Ir2RhZn (Pmm2); DFT-PBEsol; minimum optical phonon frequency ω_min at the Γ point (imaginary modes negative) 121.1 cm^-1; dimensionless electron–phonon coupling λel-ph 0.335; electronic mean free path ℓ at 300 K 5.931 nm
Ir7Cu (Fm-3m, #225); WC (remark: doubtful); DOS within ~0.2 eV of EF 1.352 states/eV per atom
NaAgO2 (C2/m, #12); WC (remark: doubtful: it includes the strain energy of another functional's geometry); formation enthalpy -0.70 eV per atom
Na2SrSbH (P4/mmm, #123), on the lattice of Na2CaSbH; DFT (r2SCAN); calculated direct band gap 1.411 eV